Computed values

Within SevenNet-0 (machine-learned potential), RbNaZn2P2 (P-3m1) (remark: without LO-TO splitting) is found to have a highest optical phonon frequency at Γ of 249 cm-1. VPtS2Se2 (P3m1) was studied in r2SCAN-L, where its theoretical bandgap equals 0.0 eV. Au2GaSb (R-3m) was studied in PBEsol, where its bulk elastic modulus equals 98 GPa. Hf3CN2 (I4/mmm) (same cell size and shape as Ti3CN2) was studied in r²SCAN, where its density of states N(E) averaged over approximately EF ± 0.2 eV equals 0.190 states/eV per atom. Cu7Co (Fm-3m) (same cell size and shape as Rh7Co) was studied in r²SCAN, where its ⟨dNN⟩ equals 2.673 Å and its average Cu-site bond length (12 nearest neighbors) equals 2.673 Å. Within SCAN, CuPt-ordered GaAlAs2 (R3m) (remark: doubtful: it includes the strain energy of another functional's geometry) is found to have an E_f of -0.5 eV/atom. WTi3N4 (Cmm2) was studied in PBEsol, where its bulk elastic modulus equals 310 GPa. Within PBEsol, Zn4Se3Te (Cm) (remark: doubtful) is found to have an orientationally averaged electronic relative permittivity εr,∞ of 7.785 and a direction-averaged n(0) of 2.790. SrAg2Ga (R-3m) (+1.6% uniaxial deformation along [1-100], cell otherwise fixed) was studied in r2SCAN+D3(BJ)-ATM, where its density of states N(E) averaged over approximately EF ± 0.2 eV equals 0.470 states/eV per atom, its mean magnitude of the group velocity on the Fermi surface equals 7.015 10⁵ m/s and its uniaxial stress σ (positive in tension) equals 1.601 GPa. Within r²SCAN, TiTaNbIr (F-43m) (-1% biaxial strain in the (001) plane) is found to have a mass density of 13.36 g/cm³, a ⟨dNN⟩ of 2.748 Å, a shortest Nb–neighbor distance in the first coordination shell of 2.748 Å, a d_max from Nb to its first coordination shell of 2.748 Å and a strain component in the direction normal to (001) of 0.923 %. Within HSE06, InBiO4 (Cmmm) ((001) biaxial strain, ε = -0.75%) is found to have a theoretical direct band gap of 1.004 eV, an E_strained − E_unstrained of 1.153 meV atom⁻¹ and a ⟨σ∥⟩ (tension positive) of -1.794 GPa. Within LDA, HfSnPtSe6 (R3) (under 4.5 GPa) (remark: doubtful: the gap is so narrow that the bands may be crossed or inverted) is found to have a theoretical direct band gap of 0.696 eV.